According to r2SCAN, against HSE06's band edges, interstitial Na in Be2GaPN4 [Pmn21] has a donor ionisation energy (EC − ED) of 1.18 eV, a depth of the deepest CTL from the closest band edge of 1.18 eV and an acceptor level position above Ev of 5.04 eV.
According to r2SCAN+rVV10, against HSE06's band edges, a Ge_N center in orthorhombic zinc silicon nitride [Pna2₁] has a donor ionisation energy (EC − ED) of 2.77 eV, an acceptor level position above Ev of 2.96 eV, a depth of the deepest CTL from the closest band edge of 2.14 eV, a photon energy ħω_max at the maximum of the defect emission band of 2.46 eV and a classical carrier capture barrier ΔEb of 3.07 eV.